compound  system  theory  mean lateral stress at maximum σ_n, tensile stresses positive [GPa]  shear stress on the boundary plane at the peak normal stress [GPa]
Σ3 (111)[1-10] symmetric tilt grain boundary in L12 Al3Sc  pulled along its normal at 0 K with the lateral lattice held, 40-site bicrystal 5.8 Å across at its narrowest with boundaries 12 Å apart, 450 eV cutoff  r²SCAN  3.5  0.0